DFT results

N2 Nb1 Ta1 in P-3m1, B<sub>i</sub><sup>×</sup>, (0001)-oriented, in-plane biaxial strain of +1.2%, supercell size 32 atoms by PBE => density of states within about 0.4 eV of the Fermi energy 0.230 states/eV per atom
Ga1 In1 Se2 in Pm, nanosheet, 2-layer stack by HSE06@PBE => electron affinity (EA) 4.13 eV
LuCu5 in I-4m2, neutral Lu-on-Cu antisite (6-fold site), under -2% of biaxial strain in the (001) plane, 24-atom cell, Cu-rich by PET-OMat-S (machine-learned potential) => E<sub>f</sub> 2.61 eV
Co1 Ni1 Si2(110) in Pmm2, d<sub>slab</sub> = 4.3 Å by SevenNet-l3i5 (machine-learned potential) => surface energy 1.12 J m-2
Al1 As1 Bi1 Ga1(11-20) in R3m, d<sub>slab</sub> = 12.6 Å by r2SCAN => surface energy 0.42 J m-2
HfWO4 in Cmmm, Sb substituting for W, under -1% of biaxial strain in the (001) plane ({001} on the underlying tetragonal axes), 12.5% Sb by PBE => density of states within about 0.4 eV of the Fermi energy 0.525 states/eV per atom
Li2O in Fm-3m, neutral O vacancy, 48-atom cell, Li-rich by r2SCAN+rVV10 (remark: doubtful: it includes the strain energy of another functional's geometry) => E<sub>f</sub> 1.28 eV
HfZrO<sub>4</sub> (HZO) in P-4m2, Zr<sub>i</sub><sup>×</sup>, biaxially strained by -1% in the (001) plane, supercell of 24 atoms, pure-element chemical potentials by LDA (remark: doubtful: it includes the strain energy of another functional's geometry) => E<sub>f</sub> 2.84 eV
Si4 Ti1 V1(010) in Amm2, d<sub>slab</sub> = 3.5 Å by PET-OMat-S (machine-learned potential) => surface energy 1.95 J m-2
GaAlP2 in P3m1, (11-20) surface, 9.6 Å film by PBEsol => IP 5.62 eV
NiSi (nickel monosilicide) in Pmmn, (110) surface, d<sub>slab</sub> = 4.4 Å by LDA => surface energy 1.36 J m-2
Zn2Cd3S4Te in I-4m2, neutral Te-on-Zn antisite, 30-atom cell, from the pure elements by PBEsol => E<sub>f</sub> 2.94 eV